DFT results

When the (11-20) face of ordered Ge0.25Si0.75 (R3m, no. 160) (d_slab = 5.8 Å, hydrogen termination) is calculated with PBEsol, the ionization potential is 4.75 eV.